[r²SCAN] Cr2GaN in P63/mmc, (10-10) surface: E_surf = 1.48 J m⁻²
[r²SCAN] Ti4MoNi3 in Pmm2, (111) surface, no spin (remark: perhaps lowered by a distortion): E_surf = 1.81 J m⁻²
[r²SCAN] NiSi4Zr4 in C2/m, (10-1) facet, spin-paired calculation: E_surf = 2.09 J m⁻²
[r²SCAN+rVV10] Heusler Co2MnSi, (100) facet: E_surf = 2.96 J m⁻²
[r²SCAN] Fe9Si in P4/mmm, (110) facet: E_surf = 2.27 J m⁻²
[r²SCAN+rVV10] InSbSn3 in C2/m, (60-1) facet: E_surf = 0.69 J m⁻²
[r²SCAN+rVV10] Cd4TlBiAs4 in P2/m, (11-1) surface: E_surf = 0.48 J m⁻²
[r²SCAN+rVV10] PdTe4 in Pmna, (010) facet: E_surf = 0.23 J m⁻²